## Al2PAs [P-4m2]
PET-OMAD-S (machine-learned potential) results
Voigt–Reuss–Hill shear modulus: 38.49 GPa
VRH-averaged elastic modulus E: 98.80 GPa
C11: 137.0 GPa
C12: 34.17 GPa
C13: 58.57 GPa
C33: 108.3 GPa

## TaRu3 [Pm-3m], +0.5% uniaxial strain along [110]
vdW-DF-C09 results
volume: 14 A^3/atom

## MgCuAl4O8 [F-43m], +2% uniaxial strain along [001]
MACE-MPA-0 (machine-learned potential) results
E_strain: 1.817 meV per atom
uniaxial tensile stress (negative in compression): 3.026 GPa

## w-BN [P63mc], -2.4% uniaxial strain along [11-20], other dimensions held
GGA-PBE results
computed VBM–CBM gap: 5.0 eV
experiment: unstrained BN (hexagonal, P63/mmc): band gap 6.4 eV (approximate)

## ordered Ga0.5Al0.5N [R3m], -0.75% uniaxial strain along [11-20]
GGA-PBEsol results
low-frequency dielectric constant: 9

## LaLi [Pm-3m]
GGA-PBEsol results
bulk modulus B: 22 GPa

## MgCuFeF6 [P321]
PBE+U results
magnetic moment per atom: 0.6 μ_B/atom

## Lu2RhCoC2 [Pmmm], -0.75% biaxial strain in the (100) plane
GGA-PBEsol results
d_max from Lu to its first coordination shell: 2.440 Å
ε⊥ (normal to the (100) plane): 0.277 %